With r2SCAN meta-GGA, we obtain for the cesium thallium strontium bromide Cs2TlSrBr5 (space group P21, No. 4) a mean atomic volume of 43.6 Å^3/atom.
Calculations on the copper manganese iron sulfide Cu2MnFeS4 (space group P1, No. 1) with r2SCAN meta-GGA yield a mean atomic volume of 18.5 Å^3/atom.